First-principles data

With HISS, we obtain for the (100) surface of ScCuSSe in C2/m (18.6 Å film) a calculated lowest direct bandgap of 2.153 eV.

With vdW-DF3-opt2, we obtain for NbW3Mo2(110) surface in #74 (film thickness 8.1 Å) a DOS near E_F (about ±0.2 eV) of 0.800 states/eV per atom.